Simulation summary

1. Hf4SiC2 (space group Cmcm): DFT-r2SCAN bulk modulus 185 GPa
2. Ti4Fe2As3 (space group Amm2): DFT-r2SCAN volume 14.6 Å³/atom
3. ε-Bi2O3 (space group Pccn), interstitial Zn: r2SCAN, against HSE06's band edges defect's donor level, below the conduction-band bottom 0.76 eV, defect's deepest level, from the nearer band edge 0.76 eV
4. CuNaTe (space group P4/nmm, No. 129): DD-r2SCANH with spin-orbit coupling computed band gap 1.87 eV
5. orthorhombic Cu₂₄Al₇Bi (space group Imm2): DFT-r2SCAN formation energy -0.12 eV/atom
6. B$_{2}$AsP (space group I$\bar{4}$2d, No. 122): an optimally tuned hybrid (PBE-based) tuned share of exact exchange at short range 23.6 %, spread of the Wannier function that it's tuned on 3.05 Å²
7. Pd$_{8}$Er$_{3}$Sb$_{4}$ (space group Fm$\bar{3}$m, No. 225): DFT-r2SCAN formation energy -0.89 eV/atom
8. Cd$_{2}$Si$_{2}$AsP$_{3}$ (space group C2, No. 5), $\mathrm{V_{Cd}}^{×}$ defect: r2SCAN+rVV10 (remark: unsure) change of the net moment by a vacancy 0.00 μB
9. monoclinic AlNbO4 (space group C2/m): DFT-HSE06 computed least direct gap 4.91 eV
10. Tb3GeSe2 (space group Immm): RPBE adsorption energy of N by RPBE 0.07 eV
11. FeVTe3 (space group P21/m): r2SCAN+rVV10 volume 25.9 Å³/atom
12. Ga$_{2}$Pd$_{2}$Sr(111) slab (space group P4/nmm, No. 129): DFT-r2SCAN surface energy 1.02 J/m2
13. Ti6TaRe2 (space group I4/mmm), (001) surface, slab: large: DFT-r2SCAN adsorption energy of H by r2SCAN -1.088 eV
14. BiIn$_{2}$(10$\bar{1}$0) slab (space group P6$_{3}$/mmc, No. 194): r2SCAN+rVV10 (remark: perhaps lowered by a distortion) surface energy 0.48 J/m2
15. Ti$_{2}$PbO$_{6}$(311) slab (space group Pbcn, No. 60): r2SCAN+rVV10 ionization potential 7.34 eV
16. Cs2Pb2Se3 (space group I213): r2SCAN+rVV10 volume 45.4 Å³/atom